Computed values

As2BrHSr4 (R-3m, rhombohedral) / DFT (PBEsol) / lowest zone-center optical phonon frequency (negative if imaginary): 41.27 cm⁻¹ / one-third of the trace of the high-frequency dielectric tensor: 6.548 / directionally averaged long-wavelength refractive index: 2.559
NbIrCo (P63/mmc), +3.6% uniaxial strain along [11-20] / HSE06 hybrid DFT / lowest zone-center optical phonon frequency (negative if imaginary): 92.24 cm⁻¹
Cu3S2Tl (C2/m, monoclinic) / DFT (PBEsol) / lowest zone-center optical phonon frequency (negative if imaginary): 14.49 cm⁻¹
Mg2C (Fm-3m) / BLYP / lowest zone-center optical phonon frequency (negative if imaginary): 358.4 cm⁻¹ / one-third of the trace of the high-frequency dielectric tensor: 8.516 / directionally averaged long-wavelength refractive index: 2.918 / ne − no: 0.000
hexagonal diamond elemental tin (P63/mmc, hexagonal), -1.5% biaxial (0001) strain at constant perpendicular cell length / GFN1-xTB (tight binding) / lowest zone-center optical phonon frequency (negative if imaginary): 16.17 cm⁻¹
EuGe2-type barium silicide, sheared by +5.4% between the [0001] and [1-100] axes / DFT (PBEsol) / lowest zone-center optical phonon frequency (negative if imaginary): 120.3 cm⁻¹ / electron-phonon interaction constant lambda: 0.444 / average distance an electron travels between collisions at 300 K: 7.374 nm
AlAs2Ga5P4 (P3m1, trigonal) / DFT (PBEsol) / lowest zone-center optical phonon frequency (negative if imaginary): 41.28 cm⁻¹ / average lattice thermal conductivity at 300 K: 23.47 W/m-K / phonon thermal conductivity perpendicular to the c-axis at 300 K: 28.64 W/m-K / κL along the c axis at 300 K: 13.12 W/m-K / mean phonon thermal conductivity κph at 300 K, excluding phonon-isotope scattering: 23.98 W/m-K
AgBr2Cs (R-3m, rhombohedral) / PET-OMAD-S (machine-learned potential) / lowest zone-center optical phonon frequency (negative if imaginary): 50.39 cm⁻¹
CoMoSi (P-62m, hexagonal) / DFT (PBEsol) / lowest zone-center optical phonon frequency (negative if imaginary): 143.4 cm⁻¹
AsCuNa5Sb (R3m, rhombohedral) / PET-MAD-S 1.6 (machine-learned potential) / lowest zone-center optical phonon frequency (negative if imaginary): 48.50 cm⁻¹
KIrTe2 (P-3m1) / LDA+SOC / lowest zone-center optical phonon frequency (negative if imaginary): 96.09 cm⁻¹
AgLaSn (P63mc, hexagonal) / r2SCAN meta-GGA / lowest zone-center optical phonon frequency (negative if imaginary): 63.89 cm⁻¹